formula  symmetry  case  method  calculated bandgap [eV]
SrAlSiH  -  (11-20) film, about 8 Å thick, with Cl for the outermost H  HSE06  1.15
ScNi2P2  I4/mmm  -  HSE03  0.00
N5 Nb3 Ti2  I4/mmm  -  HSEsol  0.00
(110)-oriented Ir1 Ni1 Y2 surface  Fm-3m  t_film = 7.1 Å  r²SCAN  0.00
(100)-oriented Au2 Pd1 Sn6 surface  C2/m  t_film = 15.1 Å  HSE12s  0.00
(001)-oriented Hf1 Si1 Ta1 surface  I4/mmm  t_film = 21.7 Å  HSEsol  0.00
(110)-oriented Ag1 Sb1 Sn1 surface  F-43m  t_film = 9.5 Å  PBEsol  0.00
(110)-oriented Cl6 K1 V1 surface  F-43m  t_film = 17.0 Å  HSE06  1.97